Computed values

## Cu3Nb2O8 (space group P-1), Cl substituting for O (site 3 of 4), 12.5% Cl
DFT-PBEsol results
remark: not the ground state
density of states within about 0.4 eV of the Fermi level: 0.364 states/eV per atom
spin polarisation near the Fermi level: -55.16 %
net spin moment of the cell: 2 μB
largest spin moment on one atom: 0.503 μB

## Zr9Mo4O3 (space group P63/mmc), S substituting for O, 1 in 6
DFT-r2SCAN results
density of states within about 0.4 eV of the Fermi level: 0.641 states/eV per atom

## CsHgBrI2 (space group P21/m), (010) surface, 6.7 Å film
DFT-PBEsol results
surface energy: 0.05 J/m2

## CaRu2O6 (space group P-31m), neutral O vacancy, 27-atom cell
DFT-r2SCAN results
net spin moment of the cell: 6 μB